Simulation summary

Formula & System & Method & Remark & Gallium-69 contact hyperfine constant [MHz] & ⁶⁹Ga anisotropic hyperfine parameter b (A∥ = a + 2b) [MHz] \\
\hline
gallium(III) nitride (GaN) & $\mathrm{Fe_{Ga}}$–$\mathrm{Li_{Ga}}$, charge +1, spin 3, about Cs symmetry, nucleus: Ga with 4 N at 1.93 to 1.95 Å, 5.57 Å from the atom with the most spin, mean of 2 alike & DD-PBE0 on HSE06 geometries & may be spin-contaminated; the isotropic part lacks core polarization & -16.9 & 0.35 \\